DFT results

the reaction CH3* + O* → CH2* + OH* on Ru(10-15) | optB88-vdW//rev-vdW-DF2 (remark: the same calculation in rev-vdW-DF2 missed its lab check) | transition-state energy relative to the separately adsorbed reactants: 1.53 eV